First-principles data

r²SCAN gives the (11-20) prismatic stacking fault in boron nitride (P6₃mc) (one half-crystal displaced by 1/2[1-101] relative to the other) an excess volume per unit fault area, ΔV/A of 0.108 Å. DD-RSH-CAM gives gadolinium at a substitutional site in Ge-I (remark: a charge may not be stable; this method missed its lab check) a highest stable charge q of 1 e. PBEsol gives the band of the umbrella of CH3 bonded to N (2 modes per cell) at the reacting site after the step O-H* + SiMe2(NMe2)2 → O-SiMe2(NMe2)* + HNMe2 on hydroxylated (0001) surface of α-Al₂O₃ at a bridging OH coverage of 15.3 nm⁻² (1.4 nm² per periodic cell) (remark: not checked against measurements; the product may have lower forms; rough, from few k-points) an IR band intensity per simulation cell (sum over both field directions parallel to the surface) of 3.4 km/mol. LC-ωPBE-D3(BJ)/SMD//B3LYP-D4 with no outer waters and a literature proton hydration energy predicts that the aqueous equilibrium [WO2(OH)(H2O)3]⁺ ⇌ [WO2(OH)2(H2O)2] + H⁺ (remark: the same calculation in ωB97M-V/SMD missed its lab check; the method's mean absolute error on like measurements is 4.1 log units) has an ionisation constant pKa at 25 °C of -4.5. HSE06 on r²SCAN+rVV10 geometries predicts that scandium-doped Hf₀.₅Zr₀.₅O₂ in the polar Pca2_1 phase, Sc on 6.25% of cation sites with compensating V_O on 1.56% of O sites ((111) film, equibiaxial strain -2%, one SQS realization (Hf₁₅Zr₁₅Sc₂O₆₃), lowest unconstrained path found for polarization switching in 32 f.u.) has a calculated bandgap (at the transition state) of 5.4 eV. DD-r²SCAN gives a vanadium substitutional on Hf in m-hafnium oxide (overall spin moment 2 μB when the defect charge is -1, 3 μB when it is -2) (remark: such values missed their lab check) an E_rel (q = -1, from the q = -2 geometry) of 1.12 eV, a Huang-Rhys parameter for charge state -1, from the relaxed geometry of charge state -2 of 23, an effective phonon energy ħΩ in charge state -1, along the -1/-2 configuration coordinate of 42 meV, an E_rel (q = -2, from the q = -1 geometry) of 1.17 eV, a Huang-Rhys parameter for charge state -2, from the relaxed geometry of charge state -1 of 26 and an effective phonon energy ħΩ in charge state -2, along the -1/-2 configuration coordinate of 39 meV. transition-state theory on rev-vdW-DF2//r²SCAN+rVV10 gives (cyclopentadienyl)tris(dimethylamido)hafnium adsorbed on a full inhibitor layer of methanesulfonic acid (bound by MeSO3H → CH3SO3* + ½ H2; 5.4 per nm²) on Cu (111), bare (10 Pa gas pressure, 1.48 nm² cell) (remark: not checked against measurements; the reference layer relaxed to a lower form; with estimated vibrations) a log10 θ_mol,eq (fractional, non-reactive) at 250 °C of -10.0. ωB97M-V//ωB97X-D3(BJ) predicts that the gas-phase dissociation Ge(vinyl)3⁺ → Ge(vinyl)2⁺ + C2H3 (remark: not checked against measurements) has a reaction energy for dissociation at 0 K of 4.00 eV.